Computed values

- amorphous InGaZnO4 quenched at 3 K/ps, Ga atom (bonded to 5 O at 1.90 to 1.99 Å), defect-free, quenched sample 8: LAK on r²SCAN geometries (remark: such values missed their lab check; a learned potential made the glass) quadrupole coupling C_Q of ⁷¹Ga -12.1 MHz
- amorphous Ga2O3, Ga atom (bonded to 4 O at 1.83 to 1.89 Å), defect-free, quenched sample 1: r²SCAN with semicore states (remark: such values missed their lab check; a learned potential made the glass) quadrupole coupling C_Q of ⁷¹Ga -9.0 MHz